DFT results

Within DFT-PBEsol, MgAc₂O₄ (magnesium actinium oxide) [No. 139] is found to have a computed smallest direct gap of 2.569 eV. Ga5NP4 [Imm2] was studied in DFT-HSE06, where its computed smallest direct gap equals 1.148 eV. Al₃PSb₂ [No. 44] (biaxially strained by +1.5% in the (001) plane) was studied in DD-r2SCANH, where its computed smallest direct gap equals 1.620 eV. Within RS-DDH, SrCdS2O8 [R-3] (on the lattice of SrMgS2O8) is found to have a computed smallest direct gap of 8.782 eV.